Simulation summary

Compound & Symmetry & Case & Method & Remark & Result \\
\hline
α-Al$_2$O$_3$ & - & F$_\text{O}$ & HSE06 hybrid DFT & this charge state isn't settled & shortest F–Al separation, defect charge -1 1.74 Å; displacement of F from the lattice site in charge state -1 1.17 Å \\
YAl3N4 & Cm & interstitial F, an ordered alloy & DD-RSH-CAM & the guest may have taken a host atom's site & shortest F–Al separation, defect charge +2 1.94 Å; shortest F–Al separation, defect charge +1 1.94 Å \\
In3AlAs4 & P-43m & interstitial F, an ordered alloy & DD-RSH-CAM & - & shortest F–Al separation, defect charge +1 1.75 Å; shortest F–Al separation, defect charge -1 1.81 Å \\
zinc blende AlAs & - & F$_\text{i}$ & r2SCAN meta-GGA & - & shortest F–Al separation, defect charge +1 1.75 Å; shortest F–Al separation, defect charge -1 2.07 Å \\
MgAl2O4 spinel & Fd-3m & interstitial F & DD-RSH-CAM & the guest may have taken a host atom's site; this charge state isn't settled & shortest F–Al separation, defect charge +3 1.88 Å; shortest F–Al separation, defect charge +2 1.96 Å \\